Simulation summary

triclinic Ca2Bi10O17 [P1, No. 1] was studied in r2SCAN+rVV10, where its second-order elastic constant C11 equals 99.3 GPa, its second-order elastic constant C12 equals 21.9 GPa, its second-order elastic constant C13 equals 19.2 GPa, its second-order elastic constant C22 equals 114 GPa, its second-order elastic constant C23 equals 20.2 GPa and its second-order elastic constant C33 equals 58.4 GPa.

hexagonal Sc5Pd9Si7 [P-6, No. 174] was studied in r²SCAN, where its second-order elastic constant C11 equals 238 GPa, its second-order elastic constant C12 equals 109 GPa, its second-order elastic constant C13 equals 113 GPa, its second-order elastic constant C33 equals 209 GPa and its second-order elastic constant C44 equals 82.4 GPa.

hexagonal Y3Mg3Rh2Ir [P-62m, No. 189] was studied in r²SCAN, where its second-order elastic constant C11 equals 131 GPa, its second-order elastic constant C12 equals 61.7 GPa, its second-order elastic constant C13 equals 74.0 GPa, its second-order elastic constant C33 equals 126 GPa and its second-order elastic constant C44 equals 47.4 GPa.

Within r²SCAN, chalcomenite (CuSeO3·2H2O) is found to have a second-order elastic constant C11 of 65.0 GPa, a second-order elastic constant C12 of 47.2 GPa, a second-order elastic constant C13 of 41.3 GPa, a second-order elastic constant C22 of 81.7 GPa, a second-order elastic constant C23 of 35.1 GPa and a second-order elastic constant C33 of 53.2 GPa.